{"compound": "bare Cu(111)", "system": "surface Cu atom (bonded to 9 Cu, and to O of the adsorbate; 0.1 Å above the adsorbate-free surface's top heavy atom; one of 4 alike) beside intact adsorbed Sn(OMe)4, coverage 1.14 per nm²", "method": "r2SCAN+rVV10", "remark": "partly dissociated, with a bond stretched by over 18%", "Cu-Cu bond length (min) [Å]": 2.49, "upper end of the Cu–Cu bond-length range [Å]": 2.67, "distance from surface Cu to the bonded O atom of the adsorbate [Å]": 2.08}